monoclinic Pb$_{2}$MnSbO$_{8}$ [C2/m]; DFT-r2SCAN; net moment 0.00 μB/atom
orthorhombic CsLiPaSe$_{3}$ [Cmcm]; r²SCAN+rVV10; energy above hull 0.0 meV/atom; cohesive energy 4.54 eV/atom; density 5.55 g/cm³; formation energy with spin-orbit coupling -1.648 eV/atom